DFT results

BiSeI (P3m1); r2SCAN with spin-orbit coupling; valence-band-edge spin splitting calculated with r²SCAN: 156 meV; Rashba spin-orbit coupling strength at the top of the valence band in r2SCAN: 1.31 eV Å; r2SCAN share of the spin texture along one axis near the VBM: 50 %; CBM spin splitting (r2SCAN): 484 meV; Rashba parameter at the conduction band minimum (r2SCAN): 3.58 eV Å
ThI2Br2 (Imma); r2SCAN with spin-orbit coupling; valence-band-edge spin splitting calculated with r²SCAN: 0.000 meV; Rashba spin-orbit coupling strength at the top of the valence band in r2SCAN: 0.00 eV Å; CBM spin splitting (r2SCAN): 0.000 meV; Rashba parameter at the conduction band minimum (r2SCAN): 0.00 eV Å; r2SCAN VBM valley splitting: 0.000 meV
Hf3O13Ta2Zn2 (P1); r2SCAN with spin-orbit coupling; valence-band-edge spin splitting calculated with r²SCAN: 2 meV; Rashba spin-orbit coupling strength at the top of the valence band in r2SCAN: 0.04 eV Å; CBM spin splitting (r2SCAN): 21 meV; r2SCAN VBM valley splitting: 0.000 meV
AgF6GaTl2 (Fm-3m); r2SCAN with spin-orbit coupling; valence-band-edge spin splitting calculated with r²SCAN: 0.000 meV; Rashba spin-orbit coupling strength at the top of the valence band in r2SCAN: 0.00 eV Å; CBM spin splitting (r2SCAN): 0.000 meV; Rashba parameter at the conduction band minimum (r2SCAN): 0.00 eV Å; r2SCAN VBM valley splitting: 0.000 meV